Calculated properties

When CrPt5As (P4/mmm) is calculated with DFT (PBEsol), the density of electronic states g(E) within roughly 0.4 eV on either side of the Fermi level is 0.765 states/eV per atom, the spin polarization P close to the Fermi level is 67.95 % and the largest on-site spin moment is 2.941 μ_B.
When orthorhombic Sn2InNi8 (Immm) is calculated with DFT (PBEsol), the density of electronic states g(E) within roughly 0.4 eV on either side of the Fermi level is 0.954 states/eV per atom, the Hill shear modulus is 52.56 GPa, the Young's modulus E in the Hill approximation is 142.7 GPa, the ν_VRH is 0.357, the longitudinal sound speed in the polycrystalline material is 5.030 km/s and the polycrystalline transverse sound velocity is 2.370 km/s.
When tetragonal CoRu5NbTa (P4/mmm) is calculated with mBEEF, the density of electronic states g(E) within roughly 0.4 eV on either side of the Fermi level is 1.050 states/eV per atom.
When monoclinic In8Mg4Sr (C2/m) is calculated with DFT (PBEsol), the density of electronic states g(E) within roughly 0.4 eV on either side of the Fermi level is 0.425 states/eV per atom.
When La2FeIr4Ge3 (P-4m2) is calculated with DFT (PBEsol) (remark: not the ground state), the density of electronic states g(E) within roughly 0.4 eV on either side of the Fermi level is 0.638 states/eV per atom, the spin polarization P close to the Fermi level is -14.53 % and the largest on-site spin moment is 2.522 μ_B.
When tetragonal ScYTe (P4/nmm) is calculated with DFT-LDA, the density of electronic states g(E) within roughly 0.4 eV on either side of the Fermi level is 0.861 states/eV per atom.
When rhombohedral Cu3Ag3Co2 (R-3m) is calculated with DFT (PBEsol), the density of electronic states g(E) within roughly 0.4 eV on either side of the Fermi level is 0.709 states/eV per atom, the spin polarization P close to the Fermi level is -57.45 % and the largest on-site spin moment is 1.727 μ_B.
We ran MS2 on a neutral Ge vacancy (site 5 of 5) in SnGe9 (I-4m2) (30-atom cell) and found that its density of electronic states g(E) within roughly 0.4 eV on either side of the Fermi level is 0.193 states/eV per atom.
We ran HSE03 on triclinic AgCa2TeO6 (P1) and found that its density of electronic states g(E) within roughly 0.4 eV on either side of the Fermi level is 0.235 states/eV per atom.
When a Pd(Rh) center in cubic AlCuRhSc (F-43m) (1/8 substitution) is calculated with HSEsol, the density of electronic states g(E) within roughly 0.4 eV on either side of the Fermi level is 0.414 states/eV per atom.
When Ti substituting for Hf in Hf2FeIr (Fm-3m) (1 in 16) is calculated with DFT (PBEsol), the density of electronic states g(E) within roughly 0.4 eV on either side of the Fermi level is 0.582 states/eV per atom, the spin polarization P close to the Fermi level is 38.00 %, the cell spin magnetic moment is 7.329 μ_B and the largest on-site spin moment is 1.288 μ_B.
When cubic Mn4MoTi (F-43m) is calculated with rSCAN, the density of electronic states g(E) within roughly 0.4 eV on either side of the Fermi level is 1.365 states/eV per atom.
When Ba2In (Pnma) is calculated with DFT (PBEsol), the density of electronic states g(E) within roughly 0.4 eV on either side of the Fermi level is 1.094 states/eV per atom.
We ran HSE06 hybrid DFT on a Ru(Rh)× center in tetragonal Ga3Rh2Ru (P4/mmm) (calculated in a cell of 24 atoms) and found that its density of electronic states g(E) within roughly 0.4 eV on either side of the Fermi level is 0.218 states/eV per atom.
We ran vdW-DF3-opt2 on a Na(Ca) center in rhombohedral Al2PtCa (R3m) (1/8 substitution) (remark: doubtful) and found that its density of electronic states g(E) within roughly 0.4 eV on either side of the Fermi level is 0.403 states/eV per atom.
When orthorhombic NiNbSi (Pnma) is calculated with DFT (PBEsol), the density of electronic states g(E) within roughly 0.4 eV on either side of the Fermi level is 0.614 states/eV per atom, the Hill shear modulus is 104.9 GPa, the Young's modulus E in the Hill approximation is 272.1 GPa, the ν_VRH is 0.297, the longitudinal sound speed in the polycrystalline material is 6.951 km/s and the polycrystalline transverse sound velocity is 3.736 km/s.